monoclinic HfO2 (P21/c), C_O–Li_i, charge 0, spin 1/2, on the O site with 4 Hf at a mean 2.20 Å, about C1 symmetry, nucleus: O with 4 Hf at 2.12 to 2.28 Å, 2.72 Å from the atom with the most spin
functional: r²SCAN on HSE06 geometries
remark: in a test radical the isotropic part was over 25% off the all-electron value
isotropic ¹⁷O hyperfine coupling a: -14.0 MHz
axial ¹⁷O hyperfine coupling b (A∥ = a + 2b): -4.34 MHz